r2SCAN+rVV10 predicts that KLiThSe3 (space group Cmcm) has a mean on site force constant (K) of 23 N/m, a mean on site force constant (Li) of 54 N/m, a mean on site force constant (Th) of 175 N/m and a mean on site force constant (Se) of 87 N/m.
r²SCAN gives SrHfF6 (space group P21/c) a mean on site force constant (Sr) of 124 N/m, a mean on site force constant (Hf) of 505 N/m and a mean on site force constant (F) of 125 N/m.
r2SCAN+U predicts that ZnMn2O4 (space group I41/amd) has a mean on site force constant (Zn) of 157 N/m, a mean on site force constant (Mn) of 330 N/m and a mean on site force constant (O) of 212 N/m.
r²SCAN predicts that SmRhSn (space group P-62m) has a mean on site force constant (Sm) of 97 N/m, a mean on site force constant (Rh) of 84 N/m and a mean on site force constant (Sn) of 119 N/m.
r²SCAN predicts that CuAl2Cr3S8 (space group R3m) has a mean on site force constant (Cu) of 75 N/m, a mean on site force constant (Al) of 163 N/m, a mean on site force constant (Cr) of 199 N/m and a mean on site force constant (S) of 163 N/m.
r2SCAN+rVV10 gives CuAu-type InGaAs2 a mean on site force constant (In) of 144 N/m, a mean on site force constant (Ga) of 136 N/m and a mean on site force constant (As) of 165 N/m.
r²SCAN predicts that LaAl4 (space group I4/mmm) has a mean on site force constant (La) of 69 N/m and a mean on site force constant (Al) of 103 N/m.
r²SCAN gives Mn2TiSe4 (space group Cm) a mean on site force constant (Mn) of 68 N/m, a mean on site force constant (Ti) of 100 N/m and a mean on site force constant (Se) of 100 N/m.
r²SCAN predicts that L12 Mn3Ir has a mean on site force constant (Mn) of 140 N/m and a mean on site force constant (Ir) of 166 N/m.
r²SCAN predicts that Gd2Hf2O7 (space group Fd-3m) has a mean on site force constant (Gd) of 165 N/m, a mean on site force constant (Hf) of 369 N/m and a mean on site force constant (O) of 195 N/m.
r²SCAN predicts that BaSm2O4 (space group Pnma) has a mean on site force constant (Ba) of 107 N/m, a mean on site force constant (Sm) of 217 N/m and a mean on site force constant (O) of 123 N/m.
r²SCAN gives CaAgScS3 (space group P21/m) a mean on site force constant (Ag) of 91 N/m, a mean on site force constant (Ca) of 58 N/m, a mean on site force constant (Sc) of 118 N/m and a mean on site force constant (S) of 103 N/m.
r²SCAN gives BaLa2Sc2O7 (space group P4_2/mnm) a mean on site force constant (Ba) of 97 N/m, a mean on site force constant (La) of 192 N/m, a mean on site force constant (Sc) of 278 N/m and a mean on site force constant (O) of 142 N/m.
r²SCAN gives LuCuS2 (space group P3m1) a mean on site force constant (Lu) of 142 N/m, a mean on site force constant (Cu) of 55 N/m and a mean on site force constant (S) of 136 N/m.
r²SCAN predicts that SrBi2O6 (space group P-31m) has a mean on site force constant (Sr) of 87 N/m, a mean on site force constant (Bi) of 463 N/m and a mean on site force constant (O) of 174 N/m.
r²SCAN gives KNaPrNbO5 (space group P4/nmm) a mean on site force constant (K) of 28 N/m, a mean on site force constant (Na) of 75 N/m, a mean on site force constant (Pr) of 195 N/m, a mean on site force constant (Nb) of 633 N/m and a mean on site force constant (O) of 191 N/m.